Calculated properties

Compound; Symmetry; Method; Shortest center-to-vertex distance in the Hg coordination polyhedron [angstrom]; Longest Hg bond length in the first coordination shell [angstrom]
Cd5HgS3TeSe2; Cm, monoclinic; HSE; 2.581; 2.655